DFT results

compound & space group & system & method & remark & result \\
\hline
Ti2Zr & P6/mmm & (30-31) face & LDA & - & workfunction 3.50 eV \\
MnNi8O32Rh15 & P1 & - & r2SCAN+U & the magnetic order is undecided & magnetization M 0.07 μ_B/atom \\
wolframite-type scandium tantalate & - & - & G0W0 from r2SCAN (with r2SCAN's spin-orbit coupling added) & - & calculated minimum direct gap minus fundamental gap from G0W0 with spin-orbit coupling 0.00 eV \\
Ga4In2O9 & P-3c1 & - & DD-RSH-CAM with spin-orbit coupling & - & calculated Eg 4.86 eV \\
BaGe7P12 & R-3 & - & r2SCAN+rVV10 & - & volume per atom 21.5 A^3/atom \\
MoN2Sc & Pnma & - & r²SCAN & - & magnetization M 0.00 μ_B/atom \\
Cu4Si2Y & P4_2/mnm & - & r²SCAN & - & magnetization M 0.00 μ_B/atom \\
Ge3Nb4V & I4/mcm & - & r²SCAN & - & calculated Eg 0.00 eV \\
AgGaHg2S4 & I-4 & - & r²SCAN & - & optical dielectric constant calculated with r2SCAN 8.28 \\
P2S6Th & P4_2/m & - & r²SCAN & - & E_form -1.00 eV/atom \\
AlCa7Mo8O32 & P1 & - & r2SCANh & - & calculated Eg 1.08 eV \\
Hf5BN4 & I4/m & neutral N vacancy & r²SCAN & - & change in net magnetic moment per vacancy 0.00 μ_B \\